Compound; Case; Method; Remark; Result
Mg on In's site with added H near the interface of amorphous Al2O3 on amorphous In3GaZn2O8; 2.4 Å into the amorphous In3GaZn2O8 from interface 1; r²SCAN; "one site in one model; this method missed its lab check"; "O-H bond length (charge state 0) 0.985 Å; harmonic O-H stretch wavenumber (charge state 0) 3339 cm-1; anharmonic O-H stretch wavenumber (charge state 0) 3042 cm-1; harmonic O-D stretch wavenumber (charge state 0) 2431 cm-1; anharmonic O-D stretch wavenumber (charge state 0) 2275 cm-1"
amorphous Si3N4 with 4.3×10¹⁴ cm⁻² NH2 and 4.3×10¹⁴ cm⁻² NH; "reaction N-H* + Hf(NMe2)4 → N-Hf(NMe2)3* + HNMe2 (Hf(NMe2)4 = tetrakis(dimethylamido)hafnium) at a full inhibitor layer of acetic acid (bound by AcOH + NH2* → C2H3O2* + NH3; 4.3 per nm²), less one molecule per cell,, slab cell with a surface area of 1.16 nm²"; rev-vdW-DF2//r2SCAN+rVV10; "not checked against measurements; its edge-sharing tetrahedra may be unusually reactive; one patch of a glass that a learned potential made; the slab has a lower form"; "transition-state energy (relative to the separated reactants) 0.36 eV; activation barrier (from the adsorbed state) 1.30 eV; shift of the transition-state energy by the inhibitor (inhibited less uninhibited surface, each at its best site) 0.99 eV; reaction energy (from the separated reactants to the adsorbed products) -0.64 eV; reaction energy (from the separated reactants to the separated products) -0.62 eV"
h-boron nitride; point defect Mn_B; DD-RSH-CAM; "less sure for a partly filled d or f shell; this method missed its lab check"; "transition level above valence band (+1/0) 1.90 eV; transition level below conduction band (+1/0) 4.83 eV; transition level above valence band (0/-1) 3.53 eV; transition level below conduction band (0/-1) 3.20 eV"
hydroxylated α-Al2O3(0001) (15.3 bridging OH/nm²); "F atom (in F5W; bonded to W) of the adsorbed product of the step O-H* + WF6 → O-WF5* + HF, coverage 0.73 × 10¹⁴ cm⁻²"; r2SCAN ΔSCF on r2SCAN+rVV10 geometries; "not checked against measurements; the product may have lower forms"; initial-state part of the F 1s shift (relative to F bonded to W in gaseous WF6) -3.47 eV
Ga-substituted Si (Fd-3m, dopant site fraction 3.12%, dopant density 1.5×10²¹ cm⁻³); non-SOC calculation, ordered array of neutral impurities, host at its undoped r2SCAN lattice constants; TASK on r2SCAN geometries; not checked against measurements; "shift of the valence band edge on doping (aligned at the host's cores) 0.233 eV; spectral weight kept by the valence band edge 93 %; share of the valence band edge on Ga 8.0 %; shift of the conduction band edge on doping (aligned at the host's cores) 0.125 eV; spectral weight kept by the conduction band edge 98 %; share of the conduction band edge on Ga 3.0 %"
AlI2* + CuI* → AlI3* + Cu* step on the (001) surface of θ-CuAl2 with Al termination; -; harmonic transition-state theory on r2SCAN+rVV10//rev-vdW-DF2; "the same calculation in rev-vdW-DF2 missed its lab check on barriers; the saddle is only one stage's, and another may be higher; DFT didn't follow the whole path"; "log10 of the forward rate constant in s⁻¹ (200 °C, per site at unit coverages) 5.5; log10 of the forward rate constant in s⁻¹ (300 °C, per site at unit coverages) 6.6; log10 of the forward rate constant in s⁻¹ (400 °C, per site at unit coverages) 7.5"
silicon-rich amorphous SiN:H containing 13 at.% hydrogen (modeled as Si52N56H16); reaction Si-H + HF → Si-F + H2 of one molecule with one Si-H bond, at one 1.48 Å bond picked as typical, with the attacked Si bonded to 1 H, 2 N and 1 Si, and the leaving H to 1 Si; PBE0-D3(BJ) on r2SCAN+rVV10 geometries; the glass is a bond-switching model; "calculated gap of the cell at Γ (before the molecule comes) 4.09 eV; calculated gap of the cell at Γ (with the molecule beside it, before it reacts) 4.07 eV; calculated gap of the cell at Γ (at the transition state) 4.07 eV; calculated gap of the cell at Γ (in the product) 4.14 eV"
oxidation of the Si–Ge bond in the SiGe cluster model Si(GeH3)(OH)2-GeH3 by HOCl in aqueous solution; 3 additional explicit water molecules, 1 M etchant, stepwise oxidation; ωB97M-V/SMD//B3LYP-D4; "this method missed its lab check; in ωB97M-V/SMD it lies below a neighboring minimum, so is no barrier from that side"; Gibbs energy of the first transition state relative to the separated reactants (Si-O forms and H transfer, 25 °C) 64.8 kJ/mol
periclase (magnesia); V_Mg–H_i complex, minimum-energy configuration at every charge state; HSE; "the supercell may bias an open shell's anisotropy; not checked against measurements"; "change in formation energy at a hydrostatic volume change of -1.5% (charge +1, Fermi level at the valence band top) 41 meV; change in formation energy at a hydrostatic volume change of +1.5% (charge +1, Fermi level at the valence band top) -49 meV; change in formation energy at -2% biaxial strain in the (001) plane in the most favourable orientation (charge +1, Fermi level at the valence band top) 68 meV; change in formation energy at +2% biaxial strain in the (001) plane in the most favourable orientation (charge +1, Fermi level at the valence band top) -137 meV; change in formation energy at -1% strain under uniaxial stress along [110] in the most favourable orientation (charge +1, Fermi level at the valence band top) 30 meV; change in formation energy at +1% strain under uniaxial stress along [110] in the most favourable orientation (charge +1, Fermi level at the valence band top) -1 meV"
CH3I(ads) on RhAl(110) with Al/Rh termination; -; r2SCAN+rVV10//rev-vdW-DF2; the same calculation in rev-vdW-DF2 missed its lab check on binding energies; "harmonic free energy of adsorption at 10 Pa (200 °C) 0.08 eV; harmonic free energy of adsorption at 10 Pa (300 °C) 0.30 eV; harmonic free energy of adsorption at 10 Pa (400 °C) 0.52 eV"
pseudomorphic Pb on monolayer WS2; -; rev-vdW-DF2; the same calculation in r2SCAN+rVV10 missed its lab check on wetting; "energy per atom to add monolayer 1 from the unstrained bulk metal (negative if it wets) 0.52 eV; energy per atom to add monolayer 2 from the unstrained bulk metal 0.17 eV; energy per atom to add monolayer 3 from the unstrained bulk metal 0.20 eV; change in surface energy from the first monolayer, against the bulk metal 0.96 J/m²"
fcc Ir(111) junction with an Si areal density of 3.5 × 10¹⁸ m⁻² between the two Ir leads; aligned leads with parallel close-packed rows, layers given bottom to top; LAK + Landauer transport; "the same calculation in r2SCAN missed its lab check on sharp joins of pure metals; an idealized interface"; "specific resistance 0.326 fΩ m²; mean electron reflection probability 37.8 %; Landauer conductance per area 1.157 ×10¹⁵ S/m²"